According to r²SCAN ΔSCF on r²SCAN+rVV10 geometries, an O atom (bonded to C, and to Si of the surface) of intact adsorbed HCOOH on bare Si0.5Ge0.5(100), with buckled dimers (p(2×2)) (coverage 0.82 per nm²) (remark: one random arrangement of the alloy; less sure, as electrons probably drifted into a level that the hole pulls down) has an O 1s binding energy (referenced to the vacuum level of the adsorbate-free surface, calibrated to one measured line) of 538.72 eV.
According to PBEsol ΔSCF on r²SCAN+rVV10 geometries, an O atom (in C2H7O3Ti; bonded to C and Ti) of the adsorbed product of the step O-Ti(OMe)3* + H2O → O-Ti(OH)(OMe)2* + MeOH (earlier: Ti(OMe)4 monomer binds at O-H and loses OMe as MeOH) on hydroxylated anatase TiO2(001), with 4.7 terminal OH per nm² (coverage 0.78 per nm²) (remark: its lab check passed, but had no case like this; the real surface's full reconstruction is left out; the product may have lower forms) has an O 1s binding energy (referenced to the vacuum level of the adsorbate-free surface, calibrated to one measured line) of 536.89 eV and a ΔEB(O 1s) relative to the substrate line of 1.20 eV.
At the HSE06 ΔSCF on r²SCAN+rVV10 geometries level, an O atom (in a molecule with no bond to the surface; bonded to H and C; donating an H bond to O) of intact adsorbed CF3COOH on Si(100)-(2×1) with every dimer capped by one OH and one H, the OH groups aligned on one side of the row (coverage = 0.85/nm2) (remark: the surface is metastable, as it has a lower form; at best metastable, as a reacted form is lower; less sure, as electrons probably drifted into a level that the hole pulls down) shows an O 1s binding energy (referenced to the vacuum level of the adsorbate-free surface, calibrated to one measured line) of 538.66 eV.
At the PBEsol ΔSCF on r²SCAN+rVV10 geometries level, a surface O atom (bonded to H, and to Si of the adsorbate; accepting an H bond from O; 0.4 Å above the adsorbate-free surface's top heavy atom) beside reacted Si2H6 (split into H3OSi (with OH from the slab, on Ge) and H4Si (with no bond to the surface)) on Ge(100)-(2×1), with one OH and one H on each dimer, and every OH on the same side of the row (coverage 0.78 per nm²) (remark: its lab check passed, but had no case like this; other products may be lower) shows an O 1s binding energy (referenced to the vacuum level of the adsorbate-free surface, calibrated to one measured line) of 537.28 eV.